We ran ωB97X-D3(BJ) on the pre-reaction complex of the gas-phase oxidative addition Rh(acac)(CO) + HBr → RhH(acac)Br(CO) (singlet; acac: acetylacetonate) and found that its r(Br–H) of the scissile bond is 1.43 Å, its Mayer bond order for the bromine–hydrogen bond that undergoes cleavage in the reaction is 0.93, its rhodium–bromine distance for the bond that the reaction forms is 2.48 Å, its Mayer bond order of the Rh–Br bond formed in the reaction is 0.50, its rhodium–hydrogen distance for the bond that the reaction forms is 2.86 Å and its Mayer bond order of the Rh–H bond formed in the reaction is 0.00.